DFT results

[GGA-PBEsol] Al1 Fe2 Ge1 (#123), substitutional Zn on the Fe site (Zn_Fe), 1 of 16 replaced: electronic density of states near the Fermi level (within about 0.4 eV) = 0.783 states/eV per atom, largest local magnetic moment (spin contribution) = 0.000 Bohr magnetons
[HSE] Ba3 O6 W1 (#14): a-axis lattice constant = 6.125 Å, b-axis length = 6.294 Å, c-axis lattice parameter = 10.62 Å, lattice angle β of the conventional cell = 124.6 deg
[GGA-PBEsol] ordered InP0.8As0.2 (11-20) surface (#166), film thickness 3.9 Å: work function φ = 4.68 eV
[HSE] Hf1 Mo1 N6 Nb3 Zr1 (#38) (remark: doubtful: it includes the strain energy of another functional's geometry): formation energy = -1.21 eV atom⁻¹
[HSE] ordered Sn0.3Ge0.1Si0.6 (#8): calculated largest gap near EF = 0.407 eV, calculated energy separation between the highest filled and lowest empty states = 0.407 eV
[GGA-PBEsol] Na2AgSbCl6 (R3), neutral O interstitial, 40-atom cell: calculated largest gap near EF = 1.836 eV, calculated energy separation between the highest filled and lowest empty states = 1.836 eV
[HISS+SOC] Au1 Ir2 Si2 (101) surface (#139), film thickness 3.5 Å (remark: doubtful): electronic density of states near the Fermi level (within about 0.2 eV) = 0.282 states/eV per atom
[r²SCAN] Ag2 Cu4 Ni1 (#107), neutral Cu antisite on the Ni site (Cu_Ni), 35-site supercell, all Δμ = 0 relative to the elemental phases: E_form = -0.14 eV
[r²SCAN] B1 C3 Sc4 Ta2 (#1): speed of sound (shear waves, polycrystal) = 3.940 km s⁻¹, elastic-constant Debye temperature TD = 525.2 K
[r²SCAN] In2 Ni1 (100) surface (#70), film thickness 7.9 Å: γ_surf = 0.82 J m-2
[r²SCAN] Ge1 Ir1 Ti1 (#62), neutral vacant Ge site (Va_Ge), 24-atom simulation cell: electronic density of states near the Fermi level (within about 0.4 eV) = 0.542 states/eV per atom
[r2SCAN+SOC] ordered HgS0.5Te0.5 (110) surface (#122), film thickness 6.6 Å (remark: doubtful: it includes the strain energy of another functional's geometry): γ_surf = 0.21 J m-2
[r²SCAN] Co1 Fe3 Ir4 Zr4 (#10): average nearest-neighbor distance around Co (CN = 6) = 2.530 Å, average nearest-neighbor distance around Fe (CN = 6) = 2.518 Å
[HISS] Ga1 Pd2 Y1 (001) surface (#62), film thickness 8.3 Å: electronic density of states near the Fermi level (within about 0.2 eV) = 0.403 states/eV per atom
[GGA-PBEsol] BaIrNiCu (R3m), (11-20) surface, 8.4 Å film: average nearest-neighbor distance = 2.525 Å, slab thickness between the outermost nuclei = 6.544 Å, min. internuclear distance = 2.356 Å
[r2SCAN+rVV10] TlCdCrCl6 (P312), (11-20) surface, 13.0 Å film (remark: doubtful: it includes the strain energy of another functional's geometry): γ_surf = 0.35 J m-2
[r²SCAN] Ga3 Zn3 Zr2 (#47), substitutional Ge on the Ga site (Ge_Ga) (next to 2 Ga, 6 Zn and 4 Zr), 1 of 12 replaced: electronic density of states near the Fermi level (within about 0.4 eV) = 0.248 states/eV per atom
[PET-OMat-S (machine-learned potential)] ordered Hf0.5Zr0.5N (#194): elastic constant C44 = 161.1 GPa, Poisson's ratio νH in the Hill approximation = 0.225, polycrystalline longitudinal sound velocity = 6.591 km s⁻¹, speed of sound (shear waves, polycrystal) = 3.925 km s⁻¹, elastic-constant Debye temperature TD = 565.6 K
[r²SCAN] Sr1 Tl1, (110)-oriented slab, around 8 angstroms thick, outermost strontium swapped out for lithium: work function φ = 3.43 eV
[MACE-MPA-0 (machine-learned potential)] Cr1 Se4 Sn1 Zn1 (#74), substitutional Ge on the Sn site (Ge_Sn), 1 of 4 replaced: substitution energy = 0.16 eV
[r2SCAN+rVV10] Ca1 La2 Se4 (#10), substitutional Na on the Ca site (Na_Ca), 1 of 4 replaced: substitution energy = 3.08 eV
[optB88-vdW] Ag1 C1 N1 O1 (#11), substitutional S on the O site (S_O), 1 of 8 replaced (remark: doubtful: it includes the strain energy of another functional's geometry): substitution energy = 0.86 eV
[MACE-MPA-0 (machine-learned potential)] Cu1 Ni4 Pt5 (#123): polycrystalline shear modulus in the Voigt-Reuss-Hill approximation = 80.11 GPa, VRH Young's modulus = 213.2 GPa, elastic constant C11 = 342.9 GPa, elastic constant C12 = 127.4 GPa, elastic constant C13 = 174.5 GPa, elastic constant C33 = 252.7 GPa
[GGA-PBEsol] BaZrO3 (R-3c), (11-20) surface, 11.8 Å film: electron affinity χ = 2.47 eV